Simulation summary

## TlAgCaF₆ [P4₂nm, tetragonal]
r2SCAN meta-GGA results
zz component of the Tl electric-field-gradient tensor in its principal axis system: 9.61 ×10²¹ V/m²
ηQ(Tl): 0.47
zz component of the Ag electric-field-gradient tensor in its principal axis system: 3.74 ×10²¹ V/m²
ηQ(Ag): 0.57
zz component of the Ca electric-field-gradient tensor in its principal axis system: 1.93 ×10²¹ V/m²
ηQ(Ca): 0.23

## SrNiF5 [C2/c]
r²SCAN+U results
zz component of the Sr electric-field-gradient tensor in its principal axis system: 1.21 ×10²¹ V/m²
ηQ(Sr): 0.32
Sr quadrupolar coupling magnitude: 8.93 MHz
highest nuclear quadrupole resonance frequency of strontium: 1.48 MHz
zz component of the Ni electric-field-gradient tensor in its principal axis system: -9.35 ×10²¹ V/m²
ηQ(Ni): 0.50

## C4H7BF2N2O2 [P21/c]
r²SCAN+rVV10 results
zz component of the B electric-field-gradient tensor in its principal axis system: 0.42 ×10²¹ V/m²
ηQ(B): 0.36
B quadrupolar coupling magnitude: 0.416 MHz
highest nuclear quadrupole resonance frequency of boron: 0.213 MHz

## BaMgInSn₂ [I4̄m2, tetragonal]
r2SCAN meta-GGA results
zz component of the Sn electric-field-gradient tensor in its principal axis system: -18.1 ×10²¹ V/m²
ηQ(Sn): 0.53

## SrAl2SnSi [P3m1]
r2SCAN meta-GGA results
zz component of the Sr electric-field-gradient tensor in its principal axis system: -0.56 ×10²¹ V/m²
ηQ(Sr): 0.00
Sr quadrupolar coupling magnitude: 4.10 MHz
highest nuclear quadrupole resonance frequency of strontium: 0.683 MHz
zz component of the Sn electric-field-gradient tensor in its principal axis system: 1.71 ×10²¹ V/m²
ηQ(Sn): 0.00

## SrCo₃P₂ [C2/m, monoclinic]
r2SCAN meta-GGA results
zz component of the Sr electric-field-gradient tensor in its principal axis system: -4.10 ×10²¹ V/m²
ηQ(Sr): 0.01
Sr quadrupolar coupling magnitude: 30.2 MHz
highest nuclear quadrupole resonance frequency of strontium: 5.03 MHz

## YHfCo₂ [P4/mmm, tetragonal]
r2SCAN meta-GGA results
zz component of the Co electric-field-gradient tensor in its principal axis system: -0.11 ×10²¹ V/m²
ηQ(Co): 0.00
Co quadrupolar coupling magnitude: 1.08 MHz
highest nuclear quadrupole resonance frequency of cobalt: 0.231 MHz

## NbMo₂O₆ [P4₂nm, tetragonal]
r²SCAN+U results
zz component of the Nb electric-field-gradient tensor in its principal axis system: 5.76 ×10²¹ V/m²
ηQ(Nb): 0.71
Nb quadrupolar coupling magnitude: 44.6 MHz
highest nuclear quadrupole resonance frequency of niobium: 7.12 MHz

## RbK₂AgO [P4/mmm, tetragonal]
r²SCAN+rVV10 results
zz component of the Rb electric-field-gradient tensor in its principal axis system: -17.1 ×10²¹ V/m²
ηQ(Rb): 0.00
Rb quadrupolar coupling magnitude: 55.3 MHz
highest nuclear quadrupole resonance frequency of rubidium: 27.6 MHz
zz component of the K electric-field-gradient tensor in its principal axis system: -8.80 ×10²¹ V/m²
ηQ(K): 0.00

## HgBiSb [I4mm, tetragonal]
r²SCAN+rVV10 results
zz component of the Bi electric-field-gradient tensor in its principal axis system: 5.60 ×10²¹ V/m²
ηQ(Bi): 0.00
Bi quadrupolar coupling magnitude: 57.1 MHz
highest nuclear quadrupole resonance frequency of bismuth: 9.52 MHz
zz component of the Sb electric-field-gradient tensor in its principal axis system: -8.10 ×10²¹ V/m²
ηQ(Sb): 0.00

## GdY₂PtAu₂In₃ [Amm2, orthorhombic]
r2SCAN meta-GGA results
zz component of the Gd electric-field-gradient tensor in its principal axis system: -3.72 ×10²¹ V/m²
ηQ(Gd): 0.75
Gd quadrupolar coupling magnitude: 114 MHz
highest nuclear quadrupole resonance frequency of gadolinium: 62.1 MHz
zz component of the Y electric-field-gradient tensor in its principal axis system: -2.01 ×10²¹ V/m²
ηQ(Y): 0.42

## AuGaSe2 [Cc]
r²SCAN+rVV10 results
zz component of the Ga electric-field-gradient tensor in its principal axis system: 3.25 ×10²¹ V/m²
ηQ(Ga): 0.91
Ga quadrupolar coupling magnitude: 13.5 MHz
highest nuclear quadrupole resonance frequency of gallium: 7.60 MHz

## LiAgCl₂ [I4̄2d, tetragonal]
r2SCAN meta-GGA results
zz component of the Li electric-field-gradient tensor in its principal axis system: -0.006 ×10²¹ V/m²
ηQ(Li): 0.00
Li quadrupolar coupling magnitude: 0.0058 MHz
highest nuclear quadrupole resonance frequency of lithium: 0.0029 MHz
zz component of the Ag electric-field-gradient tensor in its principal axis system: 2.23 ×10²¹ V/m²
ηQ(Ag): 0.00

## SrAg₂Zn₄ [I4/mmm, tetragonal]
r2SCAN meta-GGA results
zz component of the Sr electric-field-gradient tensor in its principal axis system: -1.20 ×10²¹ V/m²
ηQ(Sr): 0.00
Sr quadrupolar coupling magnitude: 8.85 MHz
highest nuclear quadrupole resonance frequency of strontium: 1.47 MHz
zz component of the Ag electric-field-gradient tensor in its principal axis system: -3.03 ×10²¹ V/m²
ηQ(Ag): 0.00

## CsNaPaBr₆ [P3̄1c, trigonal]
r²SCAN+rVV10 results
zz component of the Cs electric-field-gradient tensor in its principal axis system: -2.98 ×10²¹ V/m²
ηQ(Cs): 0.00
Cs quadrupolar coupling magnitude: 0.247 MHz
highest nuclear quadrupole resonance frequency of cesium: 0.053 MHz
zz component of the Na electric-field-gradient tensor in its principal axis system: 0.038 ×10²¹ V/m²
ηQ(Na): 0.00

## Na₆TlBr₈ [Fm3̄m, cubic]
r²SCAN+rVV10 results
zz component of the Na electric-field-gradient tensor in its principal axis system: 0.07 ×10²¹ V/m²
ηQ(Na): 0.54
Na quadrupolar coupling magnitude: 0.178 MHz
highest nuclear quadrupole resonance frequency of sodium: 0.093 MHz
zz component of the Tl electric-field-gradient tensor in its principal axis system: 0.15 ×10²¹ V/m²
ηQ(Tl): 0.00

## Sc4SnSbN [Cmcm]
r2SCAN meta-GGA results
zz component of the N electric-field-gradient tensor in its principal axis system: 2.39 ×10²¹ V/m²
ηQ(N): 0.00
N quadrupolar coupling magnitude: 1.18 MHz
highest nuclear quadrupole resonance frequency of nitrogen: 0.886 MHz

## Ti6Ni7Ga16 [Fm-3m]
r2SCAN meta-GGA results
zz component of the Ti electric-field-gradient tensor in its principal axis system: 3.45 ×10²¹ V/m²
ηQ(Ti): 0.00
Ti quadrupolar coupling magnitude: 20.6 MHz
highest nuclear quadrupole resonance frequency of titanium: 4.42 MHz

## TaRuZn [Cmcm, orthorhombic]
r2SCAN meta-GGA results
zz component of the Ta electric-field-gradient tensor in its principal axis system: 17.7 ×10²¹ V/m²
ηQ(Ta): 0.39
Ta quadrupolar coupling magnitude: 1360 MHz
highest nuclear quadrupole resonance frequency of tantalum: 287 MHz
zz component of the Ru electric-field-gradient tensor in its principal axis system: 1.41 ×10²¹ V/m²
ηQ(Ru): 0.10

## Ca3FeRhO6 [R-3c]
r²SCAN+U results
zz component of the Ca electric-field-gradient tensor in its principal axis system: -1.81 ×10²¹ V/m²
ηQ(Ca): 0.48
Ca quadrupolar coupling magnitude: 1.79 MHz
highest nuclear quadrupole resonance frequency of calcium: 0.374 MHz
zz component of the Fe electric-field-gradient tensor in its principal axis system: -6.44 ×10²¹ V/m²
ηQ(Fe): 0.00

## CaSnS2F [P4/nmm]
r²SCAN+rVV10 results
zz component of the Ca electric-field-gradient tensor in its principal axis system: 1.11 ×10²¹ V/m²
ηQ(Ca): 0.00
Ca quadrupolar coupling magnitude: 1.10 MHz
highest nuclear quadrupole resonance frequency of calcium: 0.235 MHz
zz component of the Sn electric-field-gradient tensor in its principal axis system: -16.7 ×10²¹ V/m²
ηQ(Sn): 0.00

## hcp Pd [P63/mmc]
r2SCAN meta-GGA results
zz component of the Pd electric-field-gradient tensor in its principal axis system: -1.83 ×10²¹ V/m²
ηQ(Pd): 0.00
Pd quadrupolar coupling magnitude: 29.2 MHz
highest nuclear quadrupole resonance frequency of palladium: 8.76 MHz

## YAsS [Pnma]
r2SCAN meta-GGA results
zz component of the S electric-field-gradient tensor in its principal axis system: -2.60 ×10²¹ V/m²
ηQ(S): 0.17
S quadrupolar coupling magnitude: 4.37 MHz
highest nuclear quadrupole resonance frequency of sulfur: 2.20 MHz

## ordered V₂Sn₀.₅Si₀.₅C [P6̄m2, hexagonal]
r2SCAN meta-GGA results
zz component of the Sn electric-field-gradient tensor in its principal axis system: -26.0 ×10²¹ V/m²
ηQ(Sn): 0.00
zz component of the Si electric-field-gradient tensor in its principal axis system: -6.32 ×10²¹ V/m²
ηQ(Si): 0.00
zz component of the C electric-field-gradient tensor in its principal axis system: 0.08 ×10²¹ V/m²
ηQ(C): 0.00